rev-vdW-DF2 run on Si(100)-(2×1), with one H on each dimer atom, band of the bend of CH bonded to two C and Ru (mixed with the C-C stretch of CH bonded to two C and Ru; the 2nd highest in wavenumber of 5 such; 2 modes per cell) at the reacting site after the step Si-H* + Ru(EtCp)(dmpd) → Si-Ru(EtCp)* + Hdmpd (dmpd = 2,4-dimethylpentadienyl), 1.2 nm² cell (remark: not checked against measurements; the product may have lower forms) finished: surface-normal component of the infrared intensity per cell = 0.3 km/mol
rev-vdW-DF2 run on β-Si3N4(10-10) with NH2 and NH coverages of 4.5 and 4.5 nm⁻², band of the Si-N stretch of NH2 bonded to Si (2 modes per cell) at the reacting site before the step N-H* + SiMe3(NMe2) → N-SiMe3* + HNMe2, supercell cross-section 1.3 nm² (remark: not checked against measurements) finished: surface-normal component of the infrared intensity per cell = 58 km/mol
rev-vdW-DF2 run on Q³ α-cristobalite SiO2(101) surface (4.9 SiOH nm⁻²), band of the symmetric Si-C stretch of CH3 bonded to Si (mixed with the symmetric Si-O stretch of O bonded to two Si; one mode per cell) at the reacting site before the step O-SiMe3* + GaMe3 → O-GaMe2* + SiMe4 (earlier: SiMe3(NMe2) binds at O-H and loses NMe2 as HNMe2), supercell cross-section 1.6 nm² (remark: not checked against measurements; less sure, as it couples to atoms that were held) finished: surface-normal component of the infrared intensity per cell = 4.5 km/mol